Simulation summary

We ran AM05 on Au3Ni (P4/mmm) (-3% equibiaxial strain in (001)) and found that its calculated energy band gap is 0.00 eV.
We ran mBEEF on ScLuAs2O8 (I-4) and found that its electron effective mass m* is 1.10 m_0.
When Ga2Na2OSe3 (C2) is calculated with BLYP (remark: doubtful: it includes the strain energy of another functional's geometry), the formation energy from the elements is -1.13 eV atom⁻¹.
We ran hybrid DFT (HSE06) on Ag3ScAs2O8 (C2/m) (pressurized to 8 GPa) (remark: doubtful: two programs disagree under PBEsol) and found that its calculated energy band gap is 2.70 eV.
When LuFrTe2 (P63/mmc) is calculated with revPBE0, the calculated E_g^dir is 3.062 eV.
We ran RPA@PBEsol on AlCrMnW (F-43m) (remark: doubtful: it includes the strain energy of another functional's geometry) and found that its formation energy from the elements is -0.08 eV atom⁻¹.
We ran DFT (r2SCAN) on Nb2MgSi2 (P4/mbm) and found that its atomic volume is 16.0 Å³/atom.
We ran BEEF-vdW on Pd4Pt4Ag (I4/mmm) and found that its calculated energy band gap is 0.00 eV.
We ran DFT (PBEsol) on BiLa2As (R-3m) and found that its density of states within about 0.2 eV of the Fermi energy is 0.181 states/eV per atom and its Fermi-surface average of v_F is 4.742 10⁵ m/s.
We ran PET-OMat-S (machine-learned potential) on PtLa2Ge (Amm2) (remark: without LO-TO splitting) and found that its ω_max(Γ) is 148 cm⁻¹.
We ran PBEsol+D3(BJ) on Zn2Sn2P3Sb (C2) and found that its electron effective mass m* is 0.06 m_0.
We ran PET-OMat-S (machine-learned potential) on Nb4Ir (I4/m) and found that its formation energy from the elements is -0.24 eV atom⁻¹.
We ran HLE16 on HfMgLi2Se4 (P2/m) and found that its orientationally averaged effective hole mass (harmonic average) is 0.573 m_0.
When NiPd4 (I4/mmm) ([110] axis strained uniaxially by -2%) is calculated with DFT (PBEsol) (remark: without LO-TO splitting), the ω_max(Γ) is 249 cm⁻¹.
When CaK2Cl4 (C2/m) (+2% equibiaxial strain in (010)) is calculated with MACE-MPA-0 (machine-learned potential), the strain energy is 2.064 meV/atom and the mean in-plane stress σ_∥ (positive = tensile) is 0.507 GPa.
When CuNi2Ru (P-6m2) (under uniaxial strain of -2.25% in the [1-100] direction, other dimensions fixed) is calculated with DFT (r2SCAN), the electron-phonon coupling strength λ is 0.288 and the electron mean free path at 300 K is 8.024 nm.
We ran GW (G0W0@r²SCAN) on BeKAs (P-6m2) and found that its calculated energy band gap is 2.02 eV.
When AlCoSi (P21/m) is calculated with DFT (r2SCAN), the density of states within about 0.2 eV of the Fermi energy is 0.446 states/eV per atom.
We ran hybrid DFT (HSE06) on LiAu3Lu4 (P4/mmm) and found that its atomic volume is 22.5 Å³/atom.
We ran SevenNet-l3i5 (machine-learned potential) on MgP2O6 (C2/m) (remark: without LO-TO splitting) and found that its ω_max(Γ) is 1228 cm⁻¹.
We ran DFT (PBEsol) on ordered Mg0.5Zn0.5I (P63/mmc) and found that its electron effective mass m* is 0.46 m_0.
We ran DFT (PBEsol) on AgAu3 (I4/mmm) and found that its atomic volume is 16.9 Å³/atom.
We ran DFT (PBEsol) on ZnLiCsF6 (P312) ([11-20]–[1-100] shear strain: +4.5%) (remark: without LO-TO splitting) and found that its ω_max(Γ) is 477 cm⁻¹.
We ran DFT-LDA on ordered ZnS0.5Se0.25Te0.25 (I-42m) and found that its calculated E_g^dir is 1.285 eV.